{"compound": "NiSi", "space_group": "Pnma", "system": "(100) surface, MnP-type structure, axes b < a < c, 15.3 Å slab, with a stepped cut in a cell of 6.49 × 6.49 Å at 118°, on one of the slab's two faces, for the Si atom 0.68 Å below the outermost atom", "method": "r²SCAN", "remark": "may depend on the slab's thickness", "QTAIM atomic charge [e]": 0.47, "minimum Si-Ni distance [angstrom]": 2.251}
{"compound": "the second transition state in the aqueous cleavage of the Sc-O bond of ScCl2(H2O)-OSc(OH)2(H2O) (a cluster model of Sc2O3) by HF", "system": "3 further explicit waters, etchant at 1 mol/L, a path on which the metal first binds the new group; at this point: Sc-O breaks", "method": "ωB97M-V/SMD//B3LYP-D4", "Wiberg bond order (WBO) of the scandium–oxygen bond to the leaving group": 0.06, "IAO net charge q(Sc) of the central atom [e]": 1.21, "IAO atomic charge on the departing O atom [e]": -0.84}
{"compound": "periclase (MgO)", "system": "boron–sodium complex (B(Mg)–Na(Mg)), charge -1, spin 1/2, about Cs symmetry, nucleus: Na with 6 O at 2.17 to 2.23 Å and 1 B at 2.56 Å, part of the defect, 2.56 Å from the atom with the most spin", "method": "HSE", "remark": "the isotropic part lacks core polarization", "A(²³Na) principal component of smallest magnitude [MHz]": 8.75, "principal component of the sodium-23 hyperfine interaction with the second-largest magnitude [MHz]": 9.04, "principal ²³Na hyperfine coupling constant (largest in magnitude) [MHz]": 10.6}
{"compound": "hydroxylated monoclinic HfO2(-111), with 2.3 terminal OH, 2.3 bridging OH and 2.3 H2O per nm²", "system": "C atom (bonded to 3 H and C) of intact adsorbed EtOH, coverage 0.76 per nm²", "method": "r²SCAN on r²SCAN+rVV10 geometries", "Bader charge on C in the ground state [e]": 0.02, "q_Bader(C) with the core hole (hole charge included) [e]": -1.13, "Bader electrons gained by the adsorbate upon core-hole creation (overestimates the charge transfer)": 0.09}
{"compound": "cubic AlSc", "space_group": "Pm-3m", "system": "yttrium diffusing by the vacancy mechanism, replacing scandium, with a scandium-site vacancy as its partner", "method": "optB86b-vdW on r²SCAN geometries", "remark": "not checked against measurements", "vacancy–solute binding energy, positive for attraction [eV]": 0.11}
{"compound": "polar orthorhombic (Pca21) ZrO2 with S on 1.56% of the anion sites", "system": "stress-free, Zr32O63S cell, single domain, axis 1 the long one and 3 along the polarization as counted from fluorite", "method": "HSE", "remark": "not checked against measurements", "piezoelectric stress constant e33 [C m⁻²]": -1.54, "piezoelectric stress constant e31 [C m⁻²]": -2.03, "piezoelectric stress constant e32 [C m⁻²]": -1.87, "piezoelectric stress constant e15 [C m⁻²]": -0.34, "piezoelectric stress constant e24 [C m⁻²]": 0.66}
{"compound": "Zn6 cluster adsorbed on clean TiC(100)", "system": "before reaction with the surface", "method": "RPBE", "remark": "the same calculation in r2SCAN+rVV10 missed its lab check; a larger cell may hold a lower, longer shape", "relative energy of the upright or heaped isomer with respect to the flat-lying isomer [eV]": 0.02}
{"compound": "hydroxylated hexagonal La2O3(0001) with a surface OH concentration of 10.0 × 10¹⁴ cm⁻²", "system": "O atom (in C3H8AlO2; bonded to C and Al; accepting 2 H bonds from O) of the adsorbed product of the step O-AlMe(OiPr)* + H2O → O-Al(OH)(OiPr)* + CH4 (earlier: AlMe2(OiPr) monomer binds at O-H and loses Me as CH4), coverage 0.83 × 10¹⁴ cm⁻²", "method": "PBEsol ΔSCF on r²SCAN+rVV10 geometries", "remark": "not checked against measurements; one of several forms of this termination; the surface is metastable, as it has a lower form; the product may have lower forms; a little less sure, as it converged slowly", "O 1s core-level shift with respect to O bound to C and Al in gaseous dimethylaluminum isopropoxide [eV]": -1.67}